{"compound": "Cs2O12TeW3", "space_group": "P6_3", "method": "MS2", "calculated least direct gap [eV]": 3.00}
{"compound": "RbCoF3", "space_group": "Pm-3m", "method": "rev-vdW-DF2", "remark": "the highest polar mode's", "TO phonon at Γ [cm⁻¹]": 365}
{"compound": "BPt2", "space_group": "P6_3/mmc", "method": "BLYP", "formation energy [eV/atom]": -0.1}
{"compound": "B6K", "space_group": "Pm-3m", "method": "B3LYP", "volume [Å³/atom]": 11}
{"compound": "YIG (Fe5O12Y3)", "method": "revPBE", "elastic constant C33 [GPa]": 218, "elastic constant C44 [GPa]": 64.5, "elastic constant C66 [GPa]": 64.5, "expt.": "C44 76.6 GPa (garnet, 298 K)"}
{"compound": "K2O2", "space_group": "Cmce", "method": "HSEsol", "formation energy [eV/atom]": -1.1, "expt.": "formation enthalpy -495.8 kJ/mol (298 K)"}
{"compound": "In2Te3", "space_group": "Imm2", "method": "vdW-DF3-opt2", "formation energy [eV/atom]": -0.3, "expt.": "In2Te3 (F-43m): formation enthalpy -47 kcal/mol (298 K)"}
{"compound": "cubic O7P2Si", "space_group": "Pa-3", "method": "r2SCAN", "remark": "without LO-TO splitting", "highest zone-center phonon frequency [cm-1]": 1362, "expt.": "highest zone-centre phonon 1234 cm⁻¹ (cubic, polycrystal, Ag mode, Raman spectroscopy)"}